Simulation summary

DFT (PBEsol) run on Mn1 Rb2 Te2 [Ibam], under 2 GPa pressure finished: maximum first-shell bond length around tellurium = 2.685 Å, (V − V_0)/V_0 = -8.478 %
DFT (r2SCAN) run on ordered CdSe0.25Te0.75 [Cm], ε_biax = -1.2% in the (100) plane finished: maximum first-shell bond length around tellurium = 2.842 Å, (100) out-of-plane strain = 0.968 %
r2SCAN+D3(BJ) run on Pt2S2SeTe [C2/m], -0.5% uniaxial strain along [010] finished: maximum first-shell bond length around tellurium = 2.682 Å, average Poisson strain = 0.407 %
DFT (PBEsol) run on ordered Mg0.5Cd0.5Se0.25Te0.75 [Fmm2], ε_biax = +2.4% in the (001) plane finished: maximum first-shell bond length around tellurium = 2.833 Å, (001) out-of-plane strain = -3.537 %